Simulation summary

When Ga₂NAs (#160) ([11-20], [0001] shear strain component = +1.5%) is calculated with DFT-PBE, the mean distance to the nearest neighbour is 2.113 Å, the shortest distance from As to its first shell of neighbours is 2.363 Å and the longest distance from As to its first shell of neighbours is 2.485 Å.
We ran DFT-PBE on a two-dimensional (2D) nanosheet of molybdenum diselenide (ε_biax = -1.5% in plane) and found that its mean distance to the nearest neighbour is 2.533 Å, its height between the outermost atoms is 3.377 Å, its shortest distance from Mo to its first shell of neighbours is 2.533 Å and its longest distance from Mo to its first shell of neighbours is 2.533 Å.
We ran DFT-PBEsol on MgSnO₂ (magnesium tin oxide) (#11) (uniaxially strained by +1% along [010], zero transverse strain) and found that its mean distance to the nearest neighbour is 2.039 Å, its shortest distance from Mg to its first shell of neighbours is 1.998 Å and its longest distance from Mg to its first shell of neighbours is 2.022 Å.
We ran DFT-PBE on CrTaN₂ (chromium tantalum nitride) (#123) (using the TiTaN₂ cell parameters) and found that its mean distance to the nearest neighbour is 2.162 Å and its mean distance from the Cr site to its 6 nearest neighbours is 2.170 Å.